Calculated properties

TiSi2(010) [Fddd] on a ZnGeO3(0001) substrate was studied in r²SCAN+rVV10 with HSE06 band edges (remark: this method failed a lab check: a barrier's change between two metals on one substrate), where its n-type Schottky barrier equals 0.17 eV and its p-type Schottky barrier equals 4.29 eV.

Within r²SCAN with HSE06 band edges, a ScSi contact to Si(111), with interfacial O (remark: this method failed its lab check) is found to have an n-type Schottky barrier of 0.37 eV and a p-type Schottky barrier of 0.74 eV.

a ZrVSi contact to AlP(001) was studied in r²SCAN with HSE06 band edges (remark: this method failed its lab check), where its n-type Schottky barrier equals 0.23 eV and its p-type Schottky barrier equals 2.03 eV.

Within r²SCAN with HSE06 band edges, Ag3Sn on Ge(001) (remark: this method failed its lab check) is found to have an n-type Schottky barrier of 0.66 eV and a p-type Schottky barrier of -0.01 eV.